Within DFT (LDA), InAlBa3O6 (space group #63) (remark: doubtful: it includes the strain energy of another functional's geometry) is found to have a ΔE_mix vs. I4/mmm Ba3In2O6 and I4/mmm Ba3Al2O6 of -14.52 meV per atom.